First-principles data

Task: estimate the rev-vdW-DF2 result for an ordered monolayer of the carboxylic acid C12H24O3 (R-COOH → RCOO* + ½ H2, R = 11-hydroxyundecyl) on clean Al(111) (4.84 molecules per square nanometre, with 1 in the computational cell) (remark: not checked against measurements; a thicker slab binds a little more weakly).
Answer: reaction energy per molecule (from the uncoated surface and the gas, negative if favourable) -2.68 eV and reaction energy per area (from the uncoated surface and the gas, negative if favourable) -13.0 eV/nm²

Task: estimate the BEEF-vdW on rev-vdW-DF2 geometries result for an ordered monolayer of the thiol C18H38S (R-SH → RS* + H*, R = octadecyl, H* on a surface anion) on bare tetragonal SrTiO3(001), SrO-ended (4.95 molecules per square nanometre, with 3 in the computational cell) (remark: not checked against measurements; protons moved, so the layer isn't quite the equation's product).
Answer: reaction energy per molecule (from the uncoated surface and the gas, negative if favourable) -2.13 eV

Q: What does r²SCAN+rVV10 on rev-vdW-DF2 geometries give for an ordered monolayer of the amine C6H7N (R-NH2 → RNH2*, R = phenyl) on clean θ-TaN(0001) slab terminated in Ta (4.48 molecules per square nanometre, with 2 in the computational cell) (remark: not checked against measurements; the uncoated surface has a lower, rebuilt form; a ring has leant over, and binds through its carbons)?
A: The reaction energy per molecule (from the uncoated surface and the gas, negative if favourable) is -2.52 eV.

Task: estimate the optB88-vdW on rev-vdW-DF2 geometries result for an ordered monolayer of the aminosilane C15H35NOSi (O-H* + R-SiMe2(NMe2) → O-SiMe2R* + HNMe2, R = 11-hydroxyundecyl) on β-Si3N4(0001) with OH at 6.0 × 10¹⁴ cm⁻² and NH at 6.0 × 10¹⁴ cm⁻² (2 molecules per square nanometre, with 1 in the computational cell) (remark: not checked against measurements; the uncoated surface has a lower, rebuilt form).
Answer: reaction energy per molecule (from the uncoated surface and the gas, negative if favourable) -2.09 eV

Q: What does r²SCAN+rVV10 on rev-vdW-DF2 geometries give for an ordered monolayer of the carboxylic acid C13H26O2 (R-COOH → RCOO* + ½ H2, R = dodecyl) on clean Ir(111) (5.24 molecules per square nanometre, with 1 in the computational cell) (remark: not checked against measurements; a thicker slab probably binds a little more strongly)?
A: The reaction energy per molecule (from the uncoated surface and the gas, negative if favourable) is -1.78 eV.

Task: estimate the r²SCAN+rVV10 on rev-vdW-DF2 geometries result for an ordered monolayer of the thiol C18H38S (R-SH → RS* + ½ H2, R = octadecyl) on clean Ta(110) (3.72 molecules per square nanometre, with 2 in the computational cell) (remark: not checked against measurements).
Answer: reaction energy per molecule (from the uncoated surface and the gas, negative if favourable) -4.63 eV and work function of the uncoated surface 5.01 eV

Q: What does r²SCAN+rVV10 on rev-vdW-DF2 geometries give for an ordered monolayer of the carboxylic acid C12H24O2 (R-COOH → RCOO* + H*, R = undecyl, H* on a surface anion) on bare (10-10) surface of AlN (2.59 molecules per square nanometre, with 2 in the computational cell) (remark: not checked against measurements)?
A: The reaction energy per molecule (from the uncoated surface and the gas, negative if favourable) is -5.57 eV.

Task: estimate the BEEF-vdW on rev-vdW-DF2 geometries result for an ordered monolayer of the alcohol C12H26O (R-OH → RO* + ½ H2, R = dodecyl) on bare TiN(100) (3.2 molecules per nm², 2 per cell) (remark: not checked against measurements).
Answer: reaction energy per molecule (from the uncoated surface and the gas, negative if favourable) -1.87 eV and work function of the uncoated surface 3.14 eV

Q: What does optB88-vdW on rev-vdW-DF2 geometries give for an ordered monolayer of the phosphonic acid C10H6F17O3P (R-PO(OH)2 → RPO3* + H2, R = 1H,1H,2H,2H-perfluorodecyl) on clean Au(111) (2.29 molecules per square nanometre, with 1 in the computational cell) (remark: not checked against measurements; without the herringbone reconstruction)?
A: The reaction energy per molecule (from the uncoated surface and the gas, negative if favourable) is 0.10 eV.

Task: estimate the optB88-vdW on rev-vdW-DF2 geometries result for an ordered monolayer of the sulfonic acid C8H18O3S (R-SO3H → RSO3* + H*, R = octyl, H* on a surface anion) on α-Al2O3 (surface orientation (1-102), no adsorbates) (2.74 molecules per square nanometre, with 2 in the computational cell) (remark: not checked against measurements).
Answer: reaction energy per molecule (from the uncoated surface and the gas, negative if favourable) -4.31 eV

Task: estimate the BEEF-vdW on rev-vdW-DF2 geometries result for an ordered monolayer of the alkene C9H10 (Si-H* + R-CH=CH2 → Si-CH2CH2R*, R = benzyl) on H-capped Si(111) (every first-layer Si bearing a single H) (5.21 molecules per square nanometre, with 2 in the computational cell) (remark: not checked against measurements).
Answer: reaction energy per molecule (from the uncoated surface and the gas, negative if favourable) -0.84 eV

Task: estimate the BEEF-vdW on rev-vdW-DF2 geometries result for an ordered monolayer of the alcohol C12H26O (R-OH → RO* + ½ H2, R = dodecyl) on bare Co(0001) (4.76 molecules per nm², 1 per cell) (remark: not checked against measurements).
Answer: reaction energy per molecule (from the uncoated surface and the gas, negative if favourable) -1.14 eV and work function of the uncoated surface 5.14 eV

Task: estimate the rev-vdW-DF2 result for an ordered monolayer of the thiol C10H5F17S (R-SH → RS* + ½ H2, R = 1H,1H,2H,2H-perfluorodecyl) on bare (100) surface of TiC (3.57 molecules per square nanometre, with 2 in the computational cell) (remark: not checked against measurements).
Answer: reaction energy per molecule (from the uncoated surface and the gas, negative if favourable) -1.46 eV, reaction energy per area (from the uncoated surface and the gas, negative if favourable) -5.2 eV/nm² and work function of the uncoated surface 4.68 eV

Q: What does BEEF-vdW on rev-vdW-DF2 geometries give for an ordered monolayer of the amine C8H19N (R-NH2 → RNH2*, R = octyl) on bare CoSi2(111), ending in a Si-Co-Si trilayer (5.47 molecules per square nanometre, with 2 in the computational cell) (remark: not checked against measurements; not every molecule is bonded to the surface)?
A: The reaction energy per molecule (from the uncoated surface and the gas, negative if favourable) is -0.16 eV.

Task: estimate the r²SCAN+rVV10 on rev-vdW-DF2 geometries result for an ordered monolayer of the amine C8H19N (R-NH2 → RNH2*, R = octyl) on clean Ti(0001) (4.49 molecules per square nanometre, with 1 in the computational cell) (remark: not checked against measurements; r2SCAN+rVV10's magnetism here may be an artefact; without spin, though the layer may be magnetic).
Answer: reaction energy per molecule (from the uncoated surface and the gas, negative if favourable) -1.82 eV

Task: estimate the r²SCAN+rVV10 on rev-vdW-DF2 geometries result for an ordered monolayer of the aminosilane C8H21NSi (O-H* + R-SiMe2(NMe2) → O-SiMe2R* + HNMe2, R = butyl) on 4H-SiC(0001), with one OH on each top Si atom (2.04 molecules per nm², 1 per cell) (remark: not checked against measurements; on the hexagonally stacked one of this polytype's two terraces).
Answer: reaction energy per molecule (from the uncoated surface and the gas, negative if favourable) -0.64 eV

Task: estimate the r²SCAN+rVV10 on rev-vdW-DF2 geometries result for an ordered monolayer of the phosphonic acid C11H23O3P (R-PO(OH)2 → RPO3H* + ½ H2, R = undec-10-enyl) on bare RuAl(110) (3.19 molecules per nm², 2 per cell) (remark: not checked against measurements; r2SCAN+rVV10's magnetism here may be an artefact).
Answer: reaction energy per molecule (from the uncoated surface and the gas, negative if favourable) -2.89 eV and work function of the uncoated surface 4.82 eV

Task: estimate the BEEF-vdW on rev-vdW-DF2 geometries result for an ordered monolayer of the alcohol C8H18O (R-OH → RO* + ½ H2, R = octyl) on clean Cu(100) (4.51 molecules per square nanometre, with 2 in the computational cell) (remark: not checked against measurements).
Answer: reaction energy per molecule (from the uncoated surface and the gas, negative if favourable) -0.65 eV and work function of the uncoated surface 4.73 eV

Q: What does BEEF-vdW on rev-vdW-DF2 geometries give for an ordered monolayer of the carboxylic acid C12H24O2 (R-COOH → RCOO* + ½ H2, R = undecyl) on clean Rh(111) (5.36 molecules per square nanometre, with 1 in the computational cell) (remark: not checked against measurements)?
A: The reaction energy per molecule (from the uncoated surface and the gas, negative if favourable) is -1.31 eV and the work function of the uncoated surface is 5.36 eV.

Task: estimate the r²SCAN+rVV10 on rev-vdW-DF2 geometries result for an ordered monolayer of the phosphonic acid C6H7O3P (R-PO(OH)2 → RPO3H* + ½ H2, R = phenyl) on bare ZrN(100) (3.18 molecules per nm², 1 per cell) (remark: not checked against measurements).
Answer: reaction energy per molecule (from the uncoated surface and the gas, negative if favourable) -4.46 eV and work function of the uncoated surface 2.28 eV

Task: estimate the r²SCAN+rVV10 on rev-vdW-DF2 geometries result for an ordered monolayer of the phosphonic acid C4H11O3P (R-PO(OH)2 → RPO3H* + ½ H2, R = butyl) on clean Pd(111) (3.81 molecules per square nanometre, with 1 in the computational cell) (remark: not checked against measurements; r2SCAN+rVV10's magnetism here may be an artefact).
Answer: reaction energy per molecule (from the uncoated surface and the gas, negative if favourable) -1.53 eV and work function of the uncoated surface 5.34 eV

Q: What does BEEF-vdW on rev-vdW-DF2 geometries give for an ordered monolayer of the carboxylic acid C7HF5O2 (R-COOH → RCOO* + H*, R = pentafluorophenyl, H* on a surface anion) on bare (111) surface of Cu2O (3.23 molecules per square nanometre, with 2 in the computational cell) (remark: not checked against measurements; a non-stoichiometric surface may be more stable; includes a rearrangement of the surface)?
A: The reaction energy per molecule (from the uncoated surface and the gas, negative if favourable) is -1.85 eV.

Task: estimate the BEEF-vdW on rev-vdW-DF2 geometries result for an ordered monolayer of the carboxylic acid C13H23F3O2 (R-COOH → RCOO* + ½ H2, R = 12,12,12-trifluorododecyl) on bare (110) surface of NiAl (3.46 molecules per square nanometre, with 2 in the computational cell) (remark: not checked against measurements).
Answer: reaction energy per molecule (from the uncoated surface and the gas, negative if favourable) -2.24 eV and work function of the uncoated surface 4.89 eV

Task: estimate the BEEF-vdW on rev-vdW-DF2 geometries result for an ordered monolayer of the thiol C10H5F17S (R-SH → RS* + H*, R = 1H,1H,2H,2H-perfluorodecyl, H* on a surface anion) on bare GeO2(110) in the rutile structure (3.74 molecules per square nanometre, with 2 in the computational cell) (remark: not checked against measurements; sensitive to the slab's thickness).
Answer: reaction energy per molecule (from the uncoated surface and the gas, negative if favourable) -1.60 eV

Task: estimate the BEEF-vdW on rev-vdW-DF2 geometries result for an ordered monolayer of the silanetriol C10H7F17O3Si (O-H* + R-Si(OH)3 → O-Si(OH)2R* + H2O, R = 1H,1H,2H,2H-perfluorodecyl) on α-quartz SiO2(10-10) with 7.6 vicinal silanols per nm² (2.55 molecules per square nanometre, with 2 in the computational cell) (remark: not checked against measurements; the silanes aren't cross-linked).
Answer: reaction energy per molecule (from the uncoated surface and the gas, negative if favourable) -1.06 eV

Q: What does optB88-vdW on rev-vdW-DF2 geometries give for an ordered monolayer of the thiol C6H6S (R-SH → RS* + H*, R = phenyl, H* on a surface anion) on clean β-Ga2O3 (010) surface (1.46 molecules per square nanometre, with 1 in the computational cell) (remark: not checked against measurements; the uncoated surface has a lower, rebuilt form)?
A: The reaction energy per molecule (from the uncoated surface and the gas, negative if favourable) is -3.00 eV.

Q: What does optB88-vdW on rev-vdW-DF2 geometries give for an ordered monolayer of the alcohol C8H18O (R-OH → RO* + ½ H2, R = octyl) on clean Ag(111) (5.56 molecules per square nanometre, with 2 in the computational cell) (remark: not checked against measurements)?
A: The reaction energy per molecule (from the uncoated surface and the gas, negative if favourable) is -0.68 eV.

Task: estimate the BEEF-vdW on rev-vdW-DF2 geometries result for an ordered monolayer of the thiol C8H18S (R-SH → RS* + H*, R = octyl, H* on a surface anion) on clean monoclinic ZrO2(001) (2.48 molecules per square nanometre, with 2 in the computational cell) (remark: not checked against measurements; the surface may rebuild to a lower form; includes a rearrangement of the surface).
Answer: reaction energy per molecule (from the uncoated surface and the gas, negative if favourable) -1.37 eV

Task: estimate the optB88-vdW on rev-vdW-DF2 geometries result for an ordered monolayer of the amine C10H6F17N (R-NH2 → RNH2*, R = 1H,1H,2H,2H-perfluorodecyl) on uncoated hexagonal La2O3 (0001) (2.49 molecules per square nanometre, with 1 in the computational cell) (remark: not checked against measurements).
Answer: reaction energy per molecule (from the uncoated surface and the gas, negative if favourable) -1.82 eV

Task: estimate the BEEF-vdW on rev-vdW-DF2 geometries result for an ordered monolayer of the phosphonic acid C7H9O3P (R-PO(OH)2 → RPO3H* + H*, R = benzyl, H* on a surface anion) on bare (10-10) surface of GaN (2.43 molecules per square nanometre, with 2 in the computational cell) (remark: not checked against measurements; protons moved, so the layer isn't quite the equation's product).
Answer: reaction energy per molecule (from the uncoated surface and the gas, negative if favourable) -5.14 eV

Task: estimate the optB88-vdW on rev-vdW-DF2 geometries result for an ordered monolayer of the phosphonic acid C12H11O3P (R-PO(OH)2 → RPO3H* + H*, R = biphenyl-4-yl, H* on a surface anion) on bare SnO2(110) in the rutile structure (2.33 molecules per square nanometre, with 1 in the computational cell) (remark: not checked against measurements; sensitive to the slab's thickness; protons moved, so the layer isn't quite the equation's product).
Answer: reaction energy per molecule (from the uncoated surface and the gas, negative if favourable) -4.55 eV

Task: estimate the BEEF-vdW on rev-vdW-DF2 geometries result for an ordered monolayer of the amine C4H11N (R-NH2 → RNH2*, R = butyl) on bare (110) surface of RuO2 (2.55 molecules per square nanometre, with 1 in the computational cell) (remark: not checked against measurements; r2SCAN+rVV10's magnetism here may be an artefact; without spin, though the layer may be magnetic).
Answer: reaction energy per molecule (from the uncoated surface and the gas, negative if favourable) -1.86 eV